DFT results

Q: What does an optimally tuned hybrid (PBE-based) give for BaO [Amm2]?
A: The tuned short-range exact-exchange admixture is 23.9 % and the Wannier spread Ω of the orbital used for tuning is 2.06 Å².

Task: estimate the r²SCAN+U result for FeCuBaO3 [Ima2].
Answer: calculated density 4.80 g/cm³ and energy relative to the most stable decomposition products 58 meV/atom